Calculated properties

At the r²SCAN+rVV10 on rescaled rev-vdW-DF2 geometries level, one H atom replacing one Si atom 1.4 Å under the Si-terminated (111) face of NiSi2 (H sits at the side of the vacancy, whose formation is included) (remark: the same calculation in rev-vdW-DF2 missed its lab check on pure metals) shows a substitution energy (H taken from gaseous ½ H2, Si returned to solid Si) of 1.55 eV and a ΔE_seg (this site minus the equivalent site at 4.6 Å depth) of 0.48 eV. At the r²SCAN+rVV10 on rescaled rev-vdW-DF2 geometries level, one bromine atom incorporated on the cobalt sublattice of CoSi2 at 3.8 Å below the Co/Si-terminated (110) face (remark: the same calculation in rev-vdW-DF2 missed its lab check on pure metals) shows a ΔE_sub for μ(Br) = E(HBr gas) − ½ E(H2 gas) and μ(Co) = E(FM solid Co) of 4.30 eV. According to r²SCAN+rVV10 on rescaled rev-vdW-DF2 geometries, Ge substituted for one Ta atom 3.7 Å beneath the N-terminated (10-11) surface of ε-TaN (remark: the same calculation in rev-vdW-DF2 missed its lab check on pure metals; metastable, as a structure with a displaced host atom lies lower) has an E_f(Ge_Ta) with respect to solid Ge and Ta of 5.98 eV. According to BEEF-vdW on rescaled rev-vdW-DF2 geometries, Ta in place of one Si atom 2.7 Å below the Si-terminated hexagonal MoSi2(10-11) surface (remark: the same calculation in rev-vdW-DF2 missed its lab check on pure metals) has an E_f(Ta_Si) with respect to solid Ta and Si of 1.29 eV and a ΔE_seg (this site minus the equivalent site at 4.5 Å depth) of -0.45 eV. According to r²SCAN+rVV10 on rescaled rev-vdW-DF2 geometries, O in place of one Si atom 4.2 Å below the Si-terminated TaSi2(10-12) surface (O relaxes off the site) (remark: the same calculation in rev-vdW-DF2 missed its lab check on pure metals) has an energy to replace one silicon atom with oxygen, using gaseous H2O minus H2 as the source and solid silicon as the sink of 2.70 eV. At the r2SCAN meta-GGA level, substitutional Si on the Ti site in amorphous Ti42Si8N50 (averaged over the different sites) (remark: not checked against measurements; a learned potential made the glass) shows a substitutional defect formation energy (bulk Si and bulk Ti reservoirs) of 1.98 eV. At the RPBE on rescaled rev-vdW-DF2 geometries level, a single B-for-Ni substitution 0.2 Å under the mixed Al–Ni termination of NiAl(110) (remark: the same calculation in rev-vdW-DF2 missed its lab check on pure metals) shows a substitution energy of B for Ni (B referenced to gas-phase BH3 minus 3/2 H2, Ni to ferromagnetic bulk Ni) of 1.42 eV and a ΔE_seg (this site minus the equivalent site at 4.2 Å depth) of -0.54 eV. At the rev-vdW-DF2 level, W(100) with one top-layer W atom replaced by Ga (remark: this method missed its lab check on pure metals) shows a formation energy of substitutional Ga at the W site relative to GaH3(g) − 3/2 H2(g) and W(s) of -2.99 eV and a ΔE_seg (this site minus the equivalent site at 4.6 Å depth) of -2.59 eV. At the RPBE on rescaled rev-vdW-DF2 geometries level, one copper atom incorporated on the aluminum sublattice of Al3Sc at 4.9 Å below the Al/Sc-terminated (111) face (remark: the same calculation in rev-vdW-DF2 missed its lab check on pure metals) shows an E_f(Cu_Al) with respect to solid Cu and Al of 0.25 eV. At the rev-vdW-DF2 level, a single Pt-for-Al substitution in the terminating Al plane of RuAl(100) (remark: this method missed its lab check on pure metals) shows an E_f(Pt_Al) with respect to solid Pt and Al of 1.21 eV and a ΔE_seg (this site minus the equivalent site at 5.8 Å depth) of -0.63 eV. At the rev-vdW-DF2 level, C in place of one Si atom 2.1 Å below the Ru/Si-terminated CsCl-type RuSi(110) surface (C relaxes off the site) (remark: this method missed its lab check on pure metals) shows a ΔE_sub for C replacing Si, with μ(C) = E(CH4, gas) − 2 E(H2, gas) and μ(Si) = E(solid Si) per atom of 4.05 eV and a ΔE_seg (this site minus the equivalent site at 4.2 Å depth) of 0.04 eV. At the r²SCAN+rVV10 on rescaled rev-vdW-DF2 geometries level, a single W-for-Si substitution 2.5 Å under the mixed Ni–Si termination of NiSi(111) (b < a < c setting) (remark: the same calculation in rev-vdW-DF2 missed its lab check on pure metals; a whole plane shifted sideways, so it may depend on the slab's size) shows an E_f(W_Si) with respect to solid W and Si of 2.60 eV and a ΔE_seg (this site minus the equivalent site at 4.9 Å depth) of -0.54 eV. According to RPBE on rescaled rev-vdW-DF2 geometries, Mo in place of one Si atom 0.3 Å below the Si-terminated C49-TiSi2(021) surface (axes a < c < b) (remark: the same calculation in rev-vdW-DF2 missed its lab check on pure metals; the real surface would probably be partly covered by its own adatoms) has an E_f(Mo_Si) with respect to solid Mo and Si of 1.73 eV and a ΔE_seg (this site minus the equivalent site at 5.1 Å depth) of -0.33 eV. According to RPBE on rescaled rev-vdW-DF2 geometries, Pd(111) with one Pd atom 4.5 Å below the surface replaced by Ga (remark: the same calculation in rev-vdW-DF2 missed its lab check on pure metals) has a formation energy of substitutional Ga at the Pd site relative to GaH3(g) − 3/2 H2(g) and Pd(s) of -3.22 eV. According to RPBE on rescaled rev-vdW-DF2 geometries, O in place of one Ti atom 2.2 Å below the TiN(100) surface (O displaced from the lattice site after relaxation) (remark: the same calculation in rev-vdW-DF2 missed its lab check on pure metals; run without spin, though it may be magnetic) has an energy to replace one titanium atom with oxygen, using gaseous H2O minus H2 as the source and solid titanium as the sink of 5.17 eV. According to RPBE on rescaled rev-vdW-DF2 geometries, Rh(110) with one Rh atom 5.2 Å below the surface replaced by C (C displaced from the lattice site after relaxation) (remark: the same calculation in rev-vdW-DF2 missed its lab check on pure metals) has a ΔE_sub for C replacing Rh, with μ(C) = E(CH4, gas) − 2 E(H2, gas) and μ(Rh) = E(solid Rh) per atom of 3.42 eV. According to PBEsol on r²SCAN geometries, Ag on Ta's site in amorphous Ta40W35Si25 (mean over sites) (remark: not checked against measurements; a learned potential made the glass; only 2 sites gave a value) has a substitutional defect formation energy (bulk Ag and bulk Ta reservoirs) of 1.62 eV. At the RPBE on r²SCAN geometries level, substitutional Ni on the Zr site in amorphous Ni50Zr50 (averaged over the different sites) (remark: not checked against measurements; a learned potential made the glass; only 2 sites gave a value) shows a substitutional defect formation energy (bulk Ni and bulk Zr reservoirs) of 0.15 eV. According to RPBE on rescaled rev-vdW-DF2 geometries, N in place of one Rh atom 0.5 Å below the Si-terminated MnP-type RhSi(011) surface (axes b < a < c, N relaxes off the site) (remark: the same calculation in rev-vdW-DF2 missed its lab check on pure metals) has a formation energy of substitutional N at the Rh site relative to NH3(g) − 3/2 H2(g) and Rh(s) of 3.27 eV and a ΔE_seg (this site minus the equivalent site at 3.3 Å depth) of -0.47 eV. At the r²SCAN+rVV10 on rescaled rev-vdW-DF2 geometries level, Mo(110) with one top-layer Mo atom replaced by Pd (remark: the same calculation in rev-vdW-DF2 missed its lab check on pure metals) shows an E_f(Pd_Mo) with respect to solid Pd and Mo of -0.37 eV and a ΔE_seg (this site minus the equivalent site at 4.4 Å depth) of -1.31 eV. At the rev-vdW-DF2 level, one titanium atom incorporated on the aluminum sublattice of CoAl at 2.1 Å below the Al/Co-terminated (110) face (remark: this method missed its lab check on pure metals) shows an E_f(Ti_Al) with respect to solid Ti and Al of -0.28 eV and a ΔE_seg (this site minus the equivalent site at 4.1 Å depth) of -0.21 eV. At the RPBE on rescaled rev-vdW-DF2 geometries level, a single P-for-Al substitution in the surface plane of IrAl(110) with mixed Al/Ir termination (remark: the same calculation in rev-vdW-DF2 missed its lab check on pure metals) shows a formation energy of substitutional P at the Al site relative to PH3(g) − 3/2 H2(g) and Al(s) of 1.15 eV and a ΔE_seg (this site minus the equivalent site at 4.4 Å depth) of -1.73 eV. According to RPBE on rescaled rev-vdW-DF2 geometries, Br occupying a single Al vacancy 5.5 Å below the γ-TiAl(110) surface with Al termination (Miller indices in the 4-atom cell setting) (remark: the same calculation in rev-vdW-DF2 missed its lab check on pure metals) has a substitutional formation energy E_f (μ_Br from gaseous HBr minus 1/2 H2, μ_Al from bulk solid Al) of 3.11 eV. At the r²SCAN+rVV10 on rescaled rev-vdW-DF2 geometries level, a single Mg-for-Al substitution in the surface plane of RhAl(110) with mixed Al/Rh termination (remark: the same calculation in rev-vdW-DF2 missed its lab check on pure metals) shows an E_f(Mg_Al) with respect to solid Mg and Al of 0.58 eV and a ΔE_seg (this site minus the equivalent site at 4.3 Å depth) of -0.27 eV. According to r²SCAN+rVV10 on rescaled rev-vdW-DF2 geometries, Ir(100) with one Ir atom 3.8 Å below the surface replaced by Ge (remark: the same calculation in rev-vdW-DF2 missed its lab check on pure metals; the real surface reconstructs, unlike this one) has an E_f(Ge_Ir) with respect to solid Ge and Ir of 0.48 eV. At the r²SCAN+rVV10 on rescaled rev-vdW-DF2 geometries level, one B atom replacing one Si atom 4.1 Å under the Si-terminated (10-12) face of NbSi2 (remark: the same calculation in rev-vdW-DF2 missed its lab check on pure metals) shows a formation energy of substitutional B at the Si site relative to BH3(g) − 3/2 H2(g) and Si(s) of 0.73 eV. According to r²SCAN+rVV10 on rescaled rev-vdW-DF2 geometries, a single Br-for-Al substitution in the terminating Al plane of Al3Ta(110) (Br displaced from the lattice site after relaxation) (remark: the same calculation in rev-vdW-DF2 missed its lab check on pure metals) has a substitutional formation energy E_f (μ_Br from gaseous HBr minus 1/2 H2, μ_Al from bulk solid Al) of -0.25 eV and a ΔE_seg (this site minus the equivalent site at 5.3 Å depth) of -4.52 eV. According to RPBE on rescaled rev-vdW-DF2 geometries, Br in place of one Si atom 2.7 Å below the Si-terminated IrSi(011) surface (axes b < a < c) (remark: the same calculation in rev-vdW-DF2 missed its lab check on pure metals; a whole plane shifted sideways, so it may depend on the slab's size) has a substitutional formation energy E_f (μ_Br from gaseous HBr minus 1/2 H2, μ_Si from bulk solid Si) of 5.05 eV. According to rev-vdW-DF2, the In_Ni substitutional defect in the first atomic layer of the Ni-terminated δ-Ni2Si(100) surface (cell edges b₀ < a₀ < c₀, In sits off the site in the optimized structure) (remark: this method missed its lab check on pure metals; the clean slab may be magnetic) has a substitution energy of In for Ni (In referenced to gas-phase InH3 minus 3/2 H2, Ni to ferromagnetic bulk Ni) of -2.40 eV. At the BEEF-vdW on rescaled rev-vdW-DF2 geometries level, Cu(111) with one Cu atom 4.1 Å below the surface replaced by Pt (remark: the same calculation in rev-vdW-DF2 missed its lab check on pure metals) shows an E_f(Pt_Cu) with respect to solid Pt and Cu of -0.60 eV. At the r2SCAN meta-GGA level, Rh on Cu's site in amorphous Cu50Ta50 (mean over sites) (remark: not checked against measurements; a learned potential made the glass; only 2 sites gave a value) shows a substitutional defect formation energy (bulk Rh and bulk Cu reservoirs) of -1.11 eV. According to BEEF-vdW on rescaled rev-vdW-DF2 geometries, C in place of one Ta atom 4.6 Å below the Ta(110) surface (C relaxes off the site) (remark: the same calculation in rev-vdW-DF2 missed its lab check on pure metals) has a ΔE_sub for C replacing Ta, with μ(C) = E(CH4, gas) − 2 E(H2, gas) and μ(Ta) = E(solid Ta) per atom of 3.10 eV.